DFT results

| formula | space group | functional | result |
|---|---|---|---|
| orthorhombic Sn<sub>2</sub>Nb<sub>4</sub>C | Pbam, No. 55 | DFT (r2SCAN) | Drude plasma energy ħΩ_p 2.74 eV; root mean square (RMS) electron velocity on the Fermi surface 3.28 ×10⁵ m/s; figure of merit ρ<sub>0λ</sub> 23.5 ×10⁻¹⁶ Ω m²; minimum plasma frequency 2.30 eV; largest principal value of ω<sub>p</sub> 3.00 eV; product of bulk resistivity and mean free path (ρ<sub>0λ</sub>) along the optimal axis 19.4 ×10⁻¹⁶ Ω m² |
| monoclinic SnY<sub>2</sub>F<sub>8</sub> | C2/m, No. 12 | DFT (r2SCAN) | electron band mass 1.50 m₀ |
| trigonal Ta<sub>2</sub>SrBa<sub>3</sub>O<sub>9</sub> | P-3m1, No. 164 | DFT (r2SCAN) | Ba 5p orbital occupancy per atom 5.9; barycentre of the filled part of the Ba 5p band referenced to the valence band edge E<sub>v</sub> -10.91 eV; Ta 5d orbital occupancy per atom 2.4; barycentre of the filled part of the Ta 5d band referenced to the valence band edge E<sub>v</sub> -3.14 eV; O 2p orbital occupancy per atom 5.1; barycentre of the filled part of the O 2p band referenced to the valence band edge E<sub>v</sub> -1.70 eV |
| rhombohedral CuLaO<sub>3</sub> | - | DFT (r2SCAN) | Bader partial charge averaged over La sites 2.17 e; Bader partial charge averaged over Cu sites 1.41 e; Bader partial charge averaged over O sites -1.19 e |
| rhombohedral Sn<sub>7</sub>In<sub>2</sub>Ba<sub>3</sub> | R-3m, No. 166 | DFT (r2SCAN) | Re(ε) at 633 nm -14; imaginary part of the dielectric constant at a wavelength of 633 nm 18 |
| Sn2H3CPO3Cl2 | P-1 | r²SCAN+rVV10 | C 2p orbital occupancy per atom 3.6; barycentre of the filled part of the C 2p band referenced to the valence band edge E<sub>v</sub> -4.58 eV; P 3p orbital occupancy per atom 1.2; barycentre of the filled part of the P 3p band referenced to the valence band edge E<sub>v</sub> -5.85 eV; O 2p orbital occupancy per atom 5.0; barycentre of the filled part of the O 2p band referenced to the valence band edge E<sub>v</sub> -3.88 eV |
| monoclinic H<sub>2</sub>ICl<sub>2</sub> | C2/c, No. 15 | r²SCAN+rVV10 | main component V<sub>zz</sub> of the EFG tensor at H 2.20 ×10²¹ V/m²; EFG asymmetry parameter η at the H site 0.02; size of the H NMR quadrupolar coupling C<sub>Q</sub> 0.152 MHz; position of the highest-frequency peak in the hydrogen NQR spectrum 0.115 MHz; main component V<sub>zz</sub> of the EFG tensor at I 114 ×10²¹ V/m²; EFG asymmetry parameter η at the I site 0.36 |
| Ca3AlN3 | Cmce | DFT (r2SCAN) | bandgap pressure coefficient α<sub>P</sub> 7.2 meV/GPa; theoretical ∂E<sub>g</sub>/∂(ln V) -0.77 eV; theoretical hydrostatic deformation potential of the lowest direct gap (dE/d ln V) -0.78 eV; modulus of hydrostatic compression 108 GPa |
| triclinic Mo<sub>4</sub>Pr<sub>2</sub>O<sub>15</sub> | P-1, No. 2 | DFT (r2SCAN) | Bader partial charge averaged over Pr sites 2.37 e; Bader partial charge averaged over Mo sites 2.77 e; Bader partial charge averaged over O sites -1.06 e |
| triclinic C<sub>10</sub>H<sub>13</sub>ClN<sub>4</sub>O<sub>3</sub> | P-1, No. 2 | r²SCAN+rVV10 | Bader partial charge averaged over C sites 0.74 e; Bader partial charge averaged over H sites 0.14 e; Bader partial charge averaged over O sites -1.25 e; Bader partial charge averaged over N sites -1.30 e; Bader partial charge averaged over Cl sites -0.32 e |
| trigonal OsBiSrO<sub>6</sub> | P-31c, No. 163 | DFT (r2SCAN) | electronic density of states at the Fermi level N(E<sub>F</sub>) 0.43 per eV per atom |
| CsPuSnCl6 | P312 | r²SCAN+U | barycentre of the filled part of the Sn 5s band referenced to the valence band edge E<sub>v</sub> -4.59 eV; Sn 5p orbital occupancy per atom 1.2; Cl 3p orbital occupancy per atom 5.5; barycentre of the filled part of the Cl 3p band referenced to the valence band edge E<sub>v</sub> -2.74 eV |
| monoclinic Ga<sub>2</sub>La<sub>5</sub>Ge<sub>5</sub> | C2/m, No. 12 | DFT (r2SCAN) | main component V<sub>zz</sub> of the EFG tensor at Ga -3.07 ×10²¹ V/m²; EFG asymmetry parameter η at the Ga site 0.37; size of the Ga NMR quadrupolar coupling C<sub>Q</sub> 12.7 MHz; position of the highest-frequency peak in the gallium NQR spectrum 6.49 MHz |
| SrCoGa | C2/m | DFT (r2SCAN) | ΔE<sub>f</sub> -0.18 eV/atom |
| orthorhombic RhNbS<sub>4</sub> | Pmn2<sub>1</sub>, No. 31 | r²SCAN+SOC | r2SCAN band gap with spin-orbit coupling 0.37 eV |
| monoclinic CaNa<sub>4</sub>Si<sub>2</sub>Te<sub>6</sub> | C2, No. 5 | r²SCAN+SOC | r2SCAN band gap with spin-orbit coupling 2.14 eV |
| TlAcF4 | I41/amd | hybrid DFT (HSE06) | theoretical bandgap energy 5.76 eV |
| hexagonal Al<sub>3</sub>RhSr<sub>2</sub> | P6<sub>3</sub>/mmc, No. 194 | DFT (r2SCAN) | Re(ε) at 633 nm 1.2; imaginary part of the dielectric constant at a wavelength of 633 nm 17 |
| monoclinic Al<sub>8</sub>Pd<sub>2</sub>La | C2/m, No. 12 | DFT (r2SCAN) | dip position in the reflection spectrum 510 nm; reflectivity at the dip wavelength 57 % |
| Sc5Mg4Cu | P4/mmm | DFT (r2SCAN) | Sc 3d PDOS at E<sub>F</sub> (states/eV/Sc atom) 1.19; Cu 3d PDOS at E<sub>F</sub> (states/eV/Cu atom) 0.13 |
| monoclinic RhAg<sub>4</sub>F<sub>7</sub> | C2/m, No. 12 | DFT (r2SCAN) | ΔE<sub>f</sub> -1.35 eV/atom |
| tetragonal NbTiY<sub>2</sub>Si<sub>2</sub> | P-4m2, No. 115 | DFT (r2SCAN) | magnetization M 0.00 Bohr magnetons per atom |
| triclinic GdPSe<sub>3</sub>S | P-1, No. 2 | hybrid DFT (HSE06) | theoretical bandgap energy 2.19 eV |
| tetragonal PtRhLaP<sub>2</sub> | P4/nmm, No. 129 | DFT (r2SCAN) | V/N 17.6 A^3/atom |
| triclinic C<sub>9</sub>H<sub>17</sub>NO<sub>2</sub> | P-1, No. 2 | r²SCAN+rVV10 shifted to the HSE06 gap | direct absorption onset at α = 1 μm⁻¹ 6.93 eV; theoretical absorption onset energy minus bandgap 0.27 eV; direct absorption onset at α = 10 μm⁻¹ 7.30 eV; direct-transition absorption coefficient α(589 nm) 0.00 per μm; ideal PCE at 0.5 μm absorber thickness (direct transitions only) 0.0 % |
| tetragonal Pa<sub>4</sub>RaO<sub>10</sub> | I4/mmm, No. 139 | hybrid DFT (HSE06) | largest unsigned sphere-projected magnetic moment among protactinium sites 0.64 Bohr magnetons |
| tetragonal Fe<sub>2</sub>MoV<sub>5</sub> | I4/mmm, No. 139 | DFT (r2SCAN) | V–Fe nearest-neighbor distance 2.57 Å; V–Mo nearest-neighbor distance 2.57 Å; d<sub>NN</sub>(V–V) 2.57 Å |
| BaPtV2O8 | No. 12 | DFT (r2SCAN) | elastic stiffness constant C<sub>44</sub> 36.0 GPa; elastic stiffness constant C<sub>55</sub> 26.5 GPa; elastic stiffness constant C<sub>66</sub> 26.7 GPa; elastic stiffness constant C<sub>15</sub> -14.1 GPa; elastic stiffness constant C<sub>25</sub> -12.3 GPa; elastic stiffness constant C<sub>35</sub> -11.3 GPa |
| monoclinic In<sub>3</sub>ZnAg | P2<sub>1</sub>/m, No. 11 | DFT (r2SCAN) | main component V<sub>zz</sub> of the EFG tensor at Ag -3.96 ×10²¹ V/m²; EFG asymmetry parameter η at the Ag site 0.36; main component V<sub>zz</sub> of the EFG tensor at Zn -3.42 ×10²¹ V/m²; EFG asymmetry parameter η at the Zn site 0.22; size of the Zn NMR quadrupolar coupling C<sub>Q</sub> 10.1 MHz; position of the highest-frequency peak in the zinc NQR spectrum 3.00 MHz |
| rhombohedral barium hexafluoroiridate(IV) | R-3, No. 148 | DFT (r2SCAN) | E<sub>VBM</sub> − E<sub>VBM</sub>(opposite spin) 0.29 eV; energy separation between the spin-up and spin-down conduction band minima 2.73 eV |
| FeCoP2 | Pmn21 | DFT (r2SCAN) | Re(ε) at 633 nm 11; imaginary part of the dielectric constant at a wavelength of 633 nm 22 |
| tetragonal Zn<sub>4</sub>FrP<sub>3</sub> | P4/mmm, No. 123 | DFT (r2SCAN) | Bader partial charge averaged over Fr sites 0.78 e; Bader partial charge averaged over Zn sites 0.65 e; Bader partial charge averaged over P sites -1.13 e |